With optB88-vdW, we obtain for In₅Al₃As₂Sb₆ [Pm] (remark: doubtful: it includes the strain energy of another functional's geometry) an enthalpy of formation of -0.2 eV atom⁻¹.
With GGA-PBE, we obtain for Tl₃NSe₃ [R3m] an enthalpy of formation of 0.1 eV atom⁻¹.
With PBE+D3(BJ), we obtain for In_Hf (site 1 of 2) in Hf₃ReS₈ [P-6m2] (1 in every 9 substituted) an average DOS within approximately ±0.4 eV of the Fermi level of 0.371 states/eV per atom.
Calculations on the (010) surface of ZrTiSi2 [Pmc21] (10.3 Å film) with GGA-PBE yield an electron work function of 3.8 eV.
With GGA-PBEsol, we obtain for Pb₄SnSeTe₄ (11-20) [R3m] (slab thickness = 9.1 Å) an IP of 4.7 eV.
With r2SCAN meta-GGA, we obtain for Cu_Hg in ZnHgSSe [Pmm2] (1 in every 8 substituted) a unit-cell edge length a of 3.993 Å, a lattice parameter b of 4.059 Å, a c of 5.831 Å, a mean dopant–neighbour distance over the 4 closest atoms of 2.365 Å and a volumetric strain based on volume per atom of -2.647 %.
With TPSS, we obtain for neutral Alᵢ in AgAl₃ [P4/mmm] (32-atom supercell at -1% (001) epitaxial strain) an average DOS within approximately ±0.4 eV of the Fermi level of 0.307 states/eV per atom.
With PBE+U, we obtain for W substituting for Ta in Li2TaNbO6 [R3] (1 in 4) a calculated largest Eg near the Fermi energy of 2.699 eV and a calculated energy of the lowest unoccupied state relative to the highest occupied state of 0.000 eV.
Calculations on wurtzite AlP (11-20) (slab thickness = 9.6 Å) with DFT-LDA yield an electron affinity χ of 4.1 eV.
With DFT-LDA, we obtain for SnMoS₄ [P2₁/m] an average DOS within approximately ±0.4 eV of the Fermi level of 0.279 states/eV per atom.
With GGA-PBE, we obtain for neutral Snᵢ in CdZnSnO₄ [Pmma] (simulation box of 28 atoms) a calculated largest Eg near the Fermi energy of 1.060 eV and a calculated energy of the lowest unoccupied state relative to the highest occupied state of 0.000 eV.
Calculations on CoPd₂Ni (110) [Pmmm] (slab thickness = 8.5 Å) with DFT-LDA yield a net magnetization of 0.8 μB/atom.